compound  case  theory  remark  mean phonon energy (electron capture at charge 0) [meV]
zinc-blende Ge0.5Si0.5  Re_{Si}  HSE06 hybrid DFT  unreliable, as a larger cell changes the relaxation energy greatly  32